First-principles data

formula; space group; functional; theoretical E_gap [eV]; measured
CsRbPa2Se6; P21/m; HSE; 2.3; -
hexagonal ZrTi2Fe3; No. 194; r²SCAN; 0.0; -
tetragonal La2CoAl2O7; No. 113; r2SCAN+U; 3.3; -
GeO2; R32; HSE; 5.7; GeO2 (rutile, P42/mnm): band gap = 4.6 eV
cubic AgCu3TiS4; No. 215; DD-r2SCANH with spin-orbit coupling; 2.7; -
monoclinic PbS2O7; No. 15; r2SCANh; 6.2; -
monoclinic Cu2PtCl6; No. 12; HSE; 1.2; -
rhombohedral MgAl2Se4; No. 160; HSEsol; 0.7; -
monoclinic Fr2AgTaSe4; No. 5; HSE; 2.8; -
orthorhombic V2B3; No. 63; r²SCAN; 0.0; -
Rb2NaBiF6; Fm-3m; HSE; 6.4; -
SiB2O5; C2; HSE; 7.8; -